Computed values

Q: What does r2SCAN meta-GGA give for K2TeSe2 in Imm2?
A: The cell volume per atom is 32 Å³ per atom.

Q: What does r2SCAN+rVV10 give for ZrSn2F8 in No. 12?
A: The cell volume per atom is 17 Å³ per atom.